Computed values

We ran HSE06 on neutral antisite palladium on the gallium sublattice in cubic intermetallic RuPdGa2 (Fm-3m) (32-atom cell, from the pure elements) (remark: doubtful: it includes the strain energy of another functional's geometry) and found that its defect formation enthalpy ΔHf is 0.33 eV.
When Ru9Ir7 (P3m1) is calculated with SevenNet-0 (machine-learned potential), the bulk modulus is 308 GPa.
We ran r²SCAN on a neutral nitrogen monovacancy in cubic zirconium titanium nitride ZrTi3N (Pm-3m) (35-atom cell) and found that its average outward relaxation of the first-neighbor shell around the defect is 0.166 Å and its maximum host-atom displacement Δr_max is 0.169 Å.
When a bismuth substitutional on silicon (next to 7 Co and 1 Pt) in trigonal cobalt platinum nickel silicide Co3Pt2NiSi3 (P3m1) (1 in 12) is calculated with BLYP, the electronic DOS in a window of about ±0.4 eV centered on the Fermi energy is 0.728 states/eV per atom.
We ran LDA on a selenium substitutional on sulfur (5-fold site) in orthorhombic Cs1 P1 S3 (Immm) (1 in 18) and found that its calculated width of the largest electronic gap close to EF is 1.758 eV and its calculated energy gap between occupied and unoccupied states is 1.758 eV.
When an arsenic substitutional on tellurium (site 1 of 3) in monoclinic Ga8 Se5 Te3 (Pm) (1 in 6) is calculated with r²SCAN+D3(BJ), the cell length a is 6.681 Å, the unit-cell parameter b is 3.862 Å, the length of lattice vector c is 16.20 Å and the volumetric strain based on volume per atom is -2.412 %.
When the (11-20) face of trigonal intermetallic Co2NiCu (P3m1) (7.4 Å film) is calculated with PBEsol, the work function is 4.48 eV.
When orthorhombic intermetallic Mg2Sc3Ni2 (Cmmm) is calculated with PBEsol, the V/N is 19.0 Å3/atom.
When the (100) surface of TaWMo2 (Immm) (11.1 Å film) is calculated with HSE06, the calculated VBM–CBM gap is 0.00 eV.
We ran PBEsol on the (10-10) face of hexagonal intermetallic YAgAl (P-62m) (12.4 Å film) and found that its surface energy σ is 1.42 J/m^2.
We ran rSCAN on the (100) face of orthorhombic As1 Ca2 Cd1 Sb1 (Cmc21) (8.8 Å film) and found that its IP is 3.87 eV.
We ran r²SCAN+D3(BJ) on TiSiO4 (F-43m) and found that its static dielectric constant is 4.7. Experimentally, Ti0.5Si0.5O2 (alloy) has a static permittivity of 23 (sol-gel film calcined at 600 C, 0.5 kHz to 13 MHz, approximate).
When neutral antisite lanthanum on the iridium sublattice in trigonal intermetallic SrLaIr (P3m1) (27-atom cell, from the pure elements) is calculated with HSE06 (remark: doubtful: it includes the strain energy of another functional's geometry), the defect formation enthalpy ΔHf is 2.02 eV.
We ran HSE06 on the (11-20) face of rhombohedral intermetallic Ru5Ni2 (R-3m) (5.3 Å film) and found that its work function is 4.58 eV.
When the (010) surface of Ba3WO6 (C2/m) (6.1 Å film) is calculated with HSE06, the IP is 5.10 eV.
We ran r²SCAN on trigonal strontium ruthenium oxide SrRu2O6 (P-31m) and found that its heat of formation is -1.62 eV/atom.